## diamond cubic Si in Fd-3m, No. 227, Ag(Si)–H(i) complex, charge -1, spin 1/2, about Cs symmetry, nucleus: Si with 4 Si at 2.36 to 2.37 Å, 2.36 Å from the atom with the most spin, mean of 2 alike
r2SCAN on HSE06 geometries results
remark: not fully relaxed
net spin on the atom (in its Voronoi cell): 0.037 electrons

## 4H-SiC in P63mc, interstitial B, 4H polytype, charge 0, spin 1/2, about Cs symmetry, nucleus: Si with 3 C at 1.86 to 1.87 Å and 1 B at 1.87 Å, 2.88 Å from the atom with the most spin
HSE06 results
remark: this charge is never the stable one
net spin on the atom (in its Voronoi cell): 0.063 electrons
net s spin on the atom (in its PAW sphere): 0.015 electrons
net p spin on the atom (in its PAW sphere): 0.038 electrons
net d spin on the atom (in its PAW sphere): 0.004 electrons